Simulation summary

With PBEsol, we obtain for a neutral germanium-on-manganese antisite defect in Mn2GeS4 in Fd-3m, cubic (28-atom cell, chemical potentials of the pure elements) a formation energy of 1.1 eV.
Calculations on the (101) surface of IrRh4Al5 in P4/mmm (11.7 Å film) with r²SCAN yield a mean distance to the nearest neighbour of 2.497 Å, a distance between the film's outermost nuclei of 10.92 Å and a shortest distance between two atoms of 2.429 Å.
With PBEsol, we obtain for a substitutional magnesium impurity at the scandium site (site 2 of 2) in ScAl2N3 in Cm, monoclinic (1 in every 6 substituted) a lattice constant a of 11.65 Å, a lattice constant b of 3.224 Å, a lattice constant c of 7.604 Å, a mean distance from the doped site to its 4 nearest neighbours of 2.036 Å and a change in volume per atom of -0.430 %.
With HSE06, we obtain for TaMo7Ga4C4 in C2/m, monoclinic (closely spaced dopants) (remark: doubtful: it includes the strain energy of another functional's geometry) an interaction energy of the pair (negative for attraction) of -0.012 eV.